## Pb2Cd2SSe3 (No. 8), 4.5 GPa
HSE06 results
calculated lowest direct band-gap energy E_dir: 1.371 eV

## C8O4S2 (Pca21)
r²SCAN+D3(BJ) results
directional harmonic mean hole mass ⟨1/mh*⟩⁻¹: 2.531 m_0

## BaFeSbO6 (No. 149), FM state
PBEsol results
formation energy: -1.80 eV per atom

## Mn5Co3B8 (No. 8)
PBEsol results
total magnetic moment per atom: 0.58 μB/atom

## La4SiSbSe2 (No. 74)
SevenNet-0 (machine-learned potential) results
volume: 30.6 Å³/atom

## Pb3HgTe4 (P4/mmm), at 2 GPa
r2SCAN results
remark: doubtful
index of refraction at 589 nm: 4.721
extinction coefficient k at 589 nm: 3.780

## Ta3Ir4Ag (No. 123)
MACE-MPA-0 (machine-learned potential) results
GH: 74.46 GPa
VRH Young's modulus: 199.5 GPa
second-order elastic constant C11: 341.2 GPa
second-order elastic constant C12: 125.6 GPa
second-order elastic constant C13: 157.7 GPa
second-order elastic constant C33: 301.0 GPa

## Rh4NiPtAl6 (No. 12)
MACE-MPA-0 (machine-learned potential) results
formation energy: -1.00 eV per atom

## MoO3 (No. 63), ε_[100] = -1%, uniaxial
HSE06 results
calculated energy band gap: 1.10 eV
experiment: unstrained MoO3 (α, orthorhombic, Pnma): optical gap 3.1 eV (powder, 298 K, approximate, UV-Vis diffuse reflectance)

## Mn3Co4Ga (No. 141)
r2SCAN results
total magnetic moment per atom: 1.51 μB/atom

## Pd5Mg (No. 12)
rMS-RPBEl results
DOS within ~0.2 eV of EF: 1.199 states/eV per atom

## Ga3BP4 (No. 115), chemically ordered, P-4m2
PBEsol results
calculated energy band gap: 0.51 eV